Calculated properties

At the transition-state theory on r2SCAN+rVV10 level, the reaction Si-Si + H2S → Si-SH + H-Si of one molecule with one Si-Si bond in a-Si:H with 10 at.% H (H$_{12}$Si$_{108}$ model) (one bond chosen as typical (2.29 Å), attacked Si coordinated by 1 H and 3 Si, leaving Si by 4 Si, angles to the bond 103°, 113°, 123°) (remark: not checked against measurements; a learned potential made the glass; some cells of the glass have a lower form; may be several orders of magnitude too high; the attacked bond doesn't fully break; no tunnelling or back reaction) shows a log₁₀ of the pseudo-first-order rate constant per bond in s⁻¹, in equilibrium with gas at 1 bar and 25 °C of -23.7. According to transition-state theory on r2SCAN+rVV10, the reaction Si-O + NH3 → Si-NH2 + H-O of one molecule with one Si-O bond in TiSi$_{2}$O$_{6}$ in non-crystalline form (attack at Si with 4 O nearest neighbors, breaking a typical 1.6 Å bond to O, which has 1 Si and 2 Ti neighbors and bond angles of 100° and 151° with that bond) (remark: not checked against measurements; a learned potential made the glass; other bonds change too; may be several orders of magnitude too high; the search is unsure in glasses with a metal; the attacked bond doesn't fully break; includes a lasting rearrangement of the glass; no tunnelling or back reaction) has a log₁₀ of the pseudo-first-order rate constant per bond in s⁻¹, in equilibrium with gas at 1 bar and 25 °C of -24.0.